Simulation summary

| formula | space group | case | theory | remark | defect formation enthalpy ΔH_f [eV] |
|---|---|---|---|---|---|
| In6GaAs2Sb5 | Cm | neutral As vacancy (next to 3 Ga and 1 In), 42-atom cell, from the pure elements | HSE | doubtful: it includes the strain energy of another functional's geometry | 2.27 |
| TiPt2S2Se4 | P-3m1, #164 | point defect Pt_Ti^{0}, 36-atom cell, μ_i = μ_i(pure element) | vdW-DF2 | doubtful: it includes the strain energy of another functional's geometry | 3.75 |
| Zr4NbN5 | R-3m, #166 | point defect H_i^{0}, 30-atom cell, μ_i = μ_i(pure element) | WC | doubtful: it includes the strain energy of another functional's geometry | 1.19 |
| ordered GaP0.125As0.875 | Cmm2, #35 | point defect V_Ga^{0} (site 3 of 4), 32-atom cell, μ_i = μ_i(pure element) | SevenNet-0 (machine-learned potential) | - | 2.14 |
| BaMg2LaCo | P4/mmm, #123 | point defect V_Mg^{0}, 30-atom cell, μ_i = μ_i(pure element) | GGA-PBEsol | - | 1.40 |
| CdSnSe2 | P-1, #2 | point defect Cd_Sn^{0} (site 2 of 2), 24-atom cell, μ_i = μ_i(pure element) | r²SCAN | - | -0.50 |
| HfNbMnCo | F-43m, #216 | point defect O_i^{0}, 32-atom cell, μ_i = μ_i(pure element) | r²SCAN | doubtful: it includes the strain energy of another functional's geometry | -3.10 |
| TaNb2MoCo8 | Cm, #8 | point defect V_Co^{0} (site 3 of 4), 36-atom cell, μ_i = μ_i(pure element) | HSE | doubtful: it includes the strain energy of another functional's geometry | 1.35 |
| Ca3AuAl3Ge2 | P31m, #157 | point defect Ge_Ca^{0}, 27-atom cell, μ_i = μ_i(pure element) | HSE | doubtful: it includes the strain energy of another functional's geometry | 2.51 |
| ZrPt5As | P4/mmm, #123 | point defect Pt_Zr^{0}, 28-atom cell, μ_i = μ_i(pure element) | HSE | doubtful: it includes the strain energy of another functional's geometry | 4.26 |
| Sc3Si | Pnma, #62 | point defect V_Sc^{0} (3-fold site), Sc-rich limit, 32-atom supercell | GGA-PBEsol | - | 2.24 |
| YAl6 | P4/nbm, #125 | point defect O_i^{0}, Al-rich limit, 28-atom supercell | GAM | doubtful: it includes the strain energy of another functional's geometry | -2.12 |
| Ru3Sn2S2 | R-3m, #166 | point defect V_Sn^{0} (6-fold site), 28-atom cell, μ_i = μ_i(pure element) | HSE | doubtful: it includes the strain energy of another functional's geometry | 3.47 |
| La2Zn5Sn | P2_1/m, #11 | point defect Zn_Sn^{0}, 32-atom cell, μ_i = μ_i(pure element) | r²SCAN | - | 1.30 |
| Ta3WSe8 | Cm, #8 | point defect V_Se^{0} (site 4 of 8), 36-atom cell, μ_i = μ_i(pure element) | r2SCAN+D3(BJ) | - | 2.55 |
| ordered In0.25Ga0.5Al0.25As | I-42m, #121 | point defect V_Al^{0}, 32-atom cell, μ_i = μ_i(pure element) | GGA-PBEsol | - | 3.38 |